Formula	Symmetry	System	Method	Remark	Result
Ru2Al3	I4/mmm	point defect Pd_Al, lowest-energy inequivalent site	RPBE on r²SCAN geometries	not checked against measurements	solution energy of Pd relative to bulk Pd and bulk Al 1.53 eV
ZrN	Fm-3m	point defect B_i, minimum-energy B_N kick-out configuration, B adjacent to 1 N, N host atoms displaced from lattice sites, B delivered from B2H6 with release of H2	r²SCAN+rVV10 on rescaled r²SCAN geometries	not checked against measurements	heat of solution without zero-point correction 3.62 eV; zero-point-corrected dissolution energy (zero-point term from r²SCAN) 3.31 eV
an extra Ga atom in amorphous NbN	-	relaxed from the largest voids, mean over sites	RPBE on r²SCAN geometries	not checked against measurements; a learned potential made the glass; an estimate, as the glass settled further at some sites	E_sol (ref. bulk Ga) 1.23 eV
Ni2Al3	P-3m1	Pd on Al's site, the lowest of the inequivalent sites	RPBE on r²SCAN geometries	not checked against measurements	solution energy of Pd relative to bulk Pd and bulk Al 0.78 eV
ScAl	Pm-3m	point defect Co_Sc	PBEsol on r²SCAN geometries	not checked against measurements; may not be converged with the cell's size	solution energy of Co relative to bulk Co and bulk Sc 0.87 eV
Al atom dissolved interstitially in amorphous GeS2	-	defect charge +1, E_F at mid-gap, mean over cells (lowest-energy site in each)	PBEsol on r²SCAN geometries	not checked against measurements; a learned potential made the glass; the guest binds to a flaw of the glass in some cells	E_sol (ref. bulk Al) -2.10 eV; solution energy relative to an isolated Al atom -5.91 eV
TaN	P-6m2	Re on Ta's site	PBEsol on r²SCAN geometries	not checked against measurements	solution energy of Re relative to bulk Re and bulk Ta 3.18 eV
vitreous SnO2	-	one He atom, most stable location in one simulation box, center-to-nearest-atom distance in undisturbed glass: 1.9 Å, shortest contact: He···O 2.27 Å	r²SCAN on r²SCAN+rVV10 geometries	not checked against measurements; a learned potential made the glass	energy of solution from the gas phase (negative if energetically favourable) 0.50 eV